Simulation summary

We ran HSE06 on Zr2SnSe3Te3 (P3m1, trigonal) (remark: doubtful) and found that its density of states within about 0.2 eV of the Fermi level is 0.134 states/eV per atom.

When LaRh2PtB (P4/mmm, tetragonal) is calculated with OFR2, the density of states within about 0.2 eV of the Fermi level is 0.199 states/eV per atom.

We ran r²SCAN on Zr2WC2 (R3m, rhombohedral) and found that its density of states within about 0.2 eV of the Fermi level is 0.306 states/eV per atom.

When MgYPdAg (F-43m, cubic) is calculated with SG4, the density of states within about 0.2 eV of the Fermi level is 0.633 states/eV per atom, the mean Fermi velocity is 6.053 10⁵ m/s, the Drude plasma energy (mean over directions) is 6.017 eV and the resistivity times mean free path, ρλ (mean over directions) is 9.351 10⁻¹⁶ Ω m².

We ran r²SCAN on PdAl2 (I4/mmm, tetragonal) and found that its density of states within about 0.2 eV of the Fermi level is 0.212 states/eV per atom, its mean Fermi velocity is 10.09 10⁵ m/s and its energy relative to the Fm-3m structure is 42.44 meV/atom.

When Ir2PtNiAl2 (P4mm, tetragonal) is calculated with r²SCAN, the density of states within about 0.2 eV of the Fermi level is 0.680 states/eV per atom.

We ran HSE06 on ScZrRuPt (F-43m) (+2% biaxial strain in the (001) plane) and found that its density of states within about 0.2 eV of the Fermi level is 0.496 states/eV per atom, its mean Fermi velocity is 5.809 10⁵ m/s and its mean in-plane stress, positive in tension is 1.561 GPa.

We ran HSE06 on silver gallium telluride (R-3m, rhombohedral) (lattice parameters set to InGaTe2 values) and found that its density of states within about 0.2 eV of the Fermi level is 0.464 states/eV per atom and its mean Fermi velocity is 5.502 10⁵ m/s.

When Nb3Mo5 (Cmmm, orthorhombic) is calculated with GAM, the density of states within about 0.2 eV of the Fermi level is 0.529 states/eV per atom.

We ran r²SCAN on ScHfAl4 (F-43m) and found that its density of states within about 0.2 eV of the Fermi level is 0.313 states/eV per atom.

We ran LDA on MgTiZn (P4/nmm) and found that its density of states within about 0.2 eV of the Fermi level is 0.667 states/eV per atom.

We ran PBEsol on YAgNiB2C (I-4m2, tetragonal) and found that its density of states within about 0.2 eV of the Fermi level is 0.486 states/eV per atom, its shear modulus (Hill average) is 66.08 GPa, its Young's modulus (Hill average) is 175.6 GPa, its elastic constant C11 is 245.6 GPa, its elastic constant C12 is 154.8 GPa and its elastic constant C13 is 105.3 GPa.

When InGaNAs (Pm, monoclinic) is calculated with r²SCAN, the density of states within about 0.2 eV of the Fermi level is 0.143 states/eV per atom.

We ran r2SCAN-L on Ga3SbN3As (P3m1) (on the lattice of Ga3AlN3As) and found that its density of states within about 0.2 eV of the Fermi level is 0.193 states/eV per atom.

When MnCuGa (P63/mmc) (+2.4% biaxial strain in the (11-20) plane, other dimensions held) is calculated with PBEsol, the density of states within about 0.2 eV of the Fermi level is 0.616 states/eV per atom, the spin polarisation near the Fermi level is -36.04 %, the largest spin moment on one atom is 3.073 μB, the energy relative to the unstrained cell is 13.54 meV/atom and the mean in-plane stress, positive in tension is 6.528 GPa.

When Ta2NbAsP2 (Amm2, orthorhombic) (-2% uniaxial strain parallel to [001]) is calculated with LDA, the density of states within about 0.2 eV of the Fermi level is 0.162 states/eV per atom, the energy relative to the unstrained cell is 4.431 meV/atom and the uniaxial stress, positive in tension is -4.468 GPa.

We ran SCAN+rVV10 on HfIn3N4 (Pm-3m, cubic) (under biaxial strain of +0.8% in the (110) plane) and found that its density of states within about 0.2 eV of the Fermi level is 0.261 states/eV per atom, its energy relative to the unstrained cell is 0.887 meV/atom and its mean in-plane stress, positive in tension is 2.017 GPa.

We ran PBEsol on HfV2N (P4/nmm) and found that its density of states within about 0.2 eV of the Fermi level is 0.809 states/eV per atom.

We ran HSE06 on Zn2AuCu (P4/mmm) and found that its density of states within about 0.2 eV of the Fermi level is 0.199 states/eV per atom and its mean Fermi velocity is 14.64 10⁵ m/s.

We ran r²SCAN on beta-molybdenum monoboride (Cmcm, orthorhombic) and found that its density of states within about 0.2 eV of the Fermi level is 0.421 states/eV per atom and its mean Fermi velocity is 6.102 10⁵ m/s.

We ran PBEsol+SOC on Mg2CoAg (P4/mmm) (on the lattice of Mg2PtAg) and found that its density of states within about 0.2 eV of the Fermi level is 1.121 states/eV per atom, its largest spin moment on one atom is 0.839 μB and its largest orbital moment on one atom, in size is 0.091 μB.

When Ti2VMoSi4 (Pmm2) is calculated with r²SCAN, the density of states within about 0.2 eV of the Fermi level is 0.536 states/eV per atom.

We ran PBEsol on W8Hg (I4/mmm, tetragonal) (+3.6% uniaxial strain parallel to [001]) and found that its density of states within about 0.2 eV of the Fermi level is 0.775 states/eV per atom, its energy relative to the unstrained cell is 19.02 meV/atom and its uniaxial stress, positive in tension is 10.29 GPa.

We ran r2SCAN-L on Au2GeSe3 (Imm2, orthorhombic) and found that its density of states within about 0.2 eV of the Fermi level is 0.288 states/eV per atom.

We ran r²SCAN on TaAgInSn (Pmmm, orthorhombic) and found that its density of states within about 0.2 eV of the Fermi level is 0.642 states/eV per atom, its mean Fermi velocity is 4.483 10⁵ m/s, its Drude plasma energy (mean over directions) is 5.505 eV and its resistivity times mean free path, ρλ (mean over directions) is 10.79 10⁻¹⁶ Ω m².

When Lu2PdAg (P4/mmm, tetragonal) (+1.5% uniaxial strain parallel to [110]) is calculated with LDA (remark: doubtful), the density of states within about 0.2 eV of the Fermi level is 0.580 states/eV per atom and the mean Fermi velocity is 6.452 10⁵ m/s.

We ran HSE06 on CoSn (P21/m, monoclinic) and found that its density of states within about 0.2 eV of the Fermi level is 0.508 states/eV per atom and its mean Fermi velocity is 4.375 10⁵ m/s.

We ran LDA on δ1-molybdenum mononitride and found that its density of states within about 0.2 eV of the Fermi level is 0.521 states/eV per atom and its mean Fermi velocity is 6.513 10⁵ m/s.

When Pt3Pd2 (P-3m1) (on the lattice of Pt3Au2) is calculated with MS0, the density of states within about 0.2 eV of the Fermi level is 1.728 states/eV per atom.

We ran PBEsol on VB2 (R-3m) (on the lattice of WB2) and found that its density of states within about 0.2 eV of the Fermi level is 0.549 states/eV per atom and its mean Fermi velocity is 3.957 10⁵ m/s.

When Ca2AgIn (P4/mmm) is calculated with LDA (VWN), the density of states within about 0.2 eV of the Fermi level is 0.659 states/eV per atom.

When VSn2S3Se3 (R3, rhombohedral) (+2.4% equibiaxial strain in (0001), other strain components zero) is calculated with r2SCAN+D3(BJ), the density of states within about 0.2 eV of the Fermi level is 0.285 states/eV per atom, the energy relative to the unstrained cell is 12.45 meV/atom and the mean in-plane stress, positive in tension is 3.409 GPa.